Simulation summary

Compound  Symmetry  System  Functional  Remark  Result
β-tin silicon  I4_1/amd  (001) surface plane, slab thickness = 4.6 Å  DFT (r2SCAN)  doubtful  N(E) within ~0.2 eV of E_F 0.348 states/eV per atom
Ni3Fe  -  film, in (111) orientation,, ≈8 Å thick, Ni → Pd substitution at the outermost Ni sites  DFT (r2SCAN)  -  total magnetic moment per atom 1.2 μB/atom
ZrTi2N3  I4/mmm  -  DFT (PBEsol)  -  N(E) within ~0.2 eV of E_F 0.381 states/eV per atom
CoNiF4  Cmmm  -  DFT (PBE)  -  calculated electronic band gap 0.5 eV